According to r²SCAN+rVV10, CuMnTeSe (R3m) has a states at the Fermi level per eV per atom of its element (Cu 3d) of 0.40, a states at the Fermi level per eV per atom of its element (Mn 3d) of 0.18, a states at the Fermi level per eV per atom of its element (Te 5s) of 0.010, a states at the Fermi level per eV per atom of its element (Te 5p) of 0.88 and a states at the Fermi level per eV per atom of its element (Se 4p) of 0.26.

According to DFT-r2SCAN, GdLaS2 (No. 166) has a states at the Fermi level per eV per atom of its element (La 5d) of 0.84, a states at the Fermi level per eV per atom of its element (La 4f) of 0.20, a states at the Fermi level per eV per atom of its element (Gd 5d) of 0.64, a states at the Fermi level per eV per atom of its element (Gd 4f) of 0.17 and a states at the Fermi level per eV per atom of its element (S 3p) of 0.064.